DFT-r2SCAN predicts that the strontium cadmium phosphide SrCd2P2 (P-3m1, no. 164) has a Sr c-axis RMS displacement at 298 K of 0.097 angstrom, an rms displacement of Sr perpendicular to c at 298 K of 0.095 angstrom, a Cd c-axis RMS displacement at 298 K of 0.109 angstrom, an rms displacement of Cd perpendicular to c at 298 K of 0.102 angstrom, a P c-axis RMS displacement at 298 K of 0.095 angstrom and an rms displacement of P perpendicular to c at 298 K of 0.087 angstrom.

r²SCAN + spin-orbit coupling predicts that p-type carriers in cesium sodium titanium oxide CsNaTiO3 (Cmcm, no. 63) has a thermopower S with 1e+18 carriers/cm³ at 900 K of 832 μV K⁻¹, a thermopower S with 1e+19 carriers/cm³ at 900 K of 634 μV K⁻¹, a thermopower S with 1e+20 carriers/cm³ at 900 K of 436 μV K⁻¹ and a thermopower S with 1e+21 carriers/cm³ at 900 K of 241 μV K⁻¹.